Zr<sub>4</sub>C<sub>3</sub>N in R-3m by PBE+rVV10L → density of states within about 0.2 eV of the Fermi level 0.169 states/eV per atom
SnO<sub>2</sub> in P4<sub>2</sub>/nmc by SCAN (remark: without LO-TO splitting) → top optical phonon 732 cm⁻¹ [experiment: SnO2 (rutile, P42/mnm): highest zone-centre phonon 777 cm⁻¹ (single crystal, B2g mode)]
RbAlO<sub>2</sub> in Fd-3m, +0.8% biaxial strain parallel to (111) by PBE+D3 → theoretical smallest direct gap 3.348 eV
LaZn<sub>5</sub> in P6/mmm, -2.4% biaxial strain parallel to (0001) by GGA-PBEsol → density of states within about 0.2 eV of the Fermi level 0.351 states/eV per atom, mean in-plane stress, positive in tension -4.178 GPa